Computed values

Crystal & Symmetry & System & Method & Remark & Result \\
\hline
the reaction HCl* → Cl* + H* on Si-terminated NiSi2(111) precovered with 5.2 Cl per nm² & - & 1.15 nm² cell & rev-vdW-DF2 & this method missed its lab check on clean surfaces' barriers & activation barrier from the adsorbed reactant 0.40 eV; reverse activation barrier from the separately adsorbed products 1.30 eV; energy of the transition state less that on the clean surface, both relative to the gas 0.01 eV \\
titanium disilicide & Fddd, #70 & I at a vacancy trap on the Si sublattice, I adjacent to 5 Ti and 9 Si, including the cost of creating the vacancy, HI as I source with H$_2$ as by-product, elemental reservoir for the removed Si & r2SCAN & not checked against measurements & solution energy (without zero-point energy) 2.71 eV; solution energy (with zero-point energy) 2.73 eV \\
cassiterite (tin dioxide) & - & Re-on-Sn substitution, total magnetic moment 2 μB for q = +1 and 3 μB for q = 0 & HISS + one-dimensional multiphonon theory with HSE06 coupling & other routes probably dominate; depends on where the coupling is taken; such values missed their lab check badly, and real capture can be far faster & direct multiphonon capture cross-section at 300 K (electron capture at charge +1) 8.2e-18 cm² \\
near-interface V_O, amorphous HfO$_2$ on 1L MoS$_2$ & - & 2.1 Å into the amorphous HfO2 from interface 1, total charge +1, reaction: H in the O vacancy → the vacancy + H on a nearby anion & HSE06+D3(BJ) & one path at one site in one model; the path may cross electronic states; may include a change elsewhere in the stack; not checked against measurements & forward barrier 2.55 eV \\
dissociation of adsorbed Si$_2$H$_6$ into adsorbed SiH$_3$SiH$_2$ and H on CO-precovered Co/Si-terminated CoSi(100) (3.4 CO/nm²) & - & in-plane cell area 1.17 nm² & harmonic transition-state theory on RPBE//rev-vdW-DF2 & no saddle was found on the path & log10 of the backward rate constant in s⁻¹ (300 °C, per site at unit coverages) 9.7; log10 of the reaction probability per collision from the gas (300 °C, if the layer doesn't block it) 0.0 \\
interstitial hydrogen close to the interface of o-HfO$_2$(100) with amorphous Al$_2$O$_3$ & - & 1.5 Å into the orthorhombic HfO2 from interface 1, bonded to 1 Hf + 1 O at charge +1, bonded to 2 Hf at charge -1 & HSE06 & one site in one model; this method missed its lab check & transition level above valence band of orthorhombic HfO2 (+1/-1) 4.03 eV; transition level below conduction band of orthorhombic HfO2 (+1/-1) 2.00 eV; transition level above valence band of amorphous Al2O3 (+1/-1) 3.71 eV; transition level below conduction band of amorphous Al2O3 (+1/-1) 1.73 eV \\
substitutional Ga on an Hf site near the amorphous HfO$_2$/amorphous InGaZn$_4$O$_7$ interface & - & at a depth of 2.1 Å in amorphous HfO$_2$ from interface 2, 8-fold coordinated by O & HSE06 & one site in one model; a metastable level; involves a charge at which the stack's own anions bond to each other; this method missed its lab check; includes rebonding & mass-weighted displacement ΔQ between the charge states (+1/0) 9.0 amu^½ Å \\
zinc-blende GaSb & F-43m & Nb on Ga's site, with the pure elements as reservoirs & rev-vdW-DF2 with HSE06 band edges & an unsure finite-size correction; not checked against measurements & formation energy with Fermi level in mid gap 2.49 eV; most stable charge with Fermi level in mid gap 0.00 e \\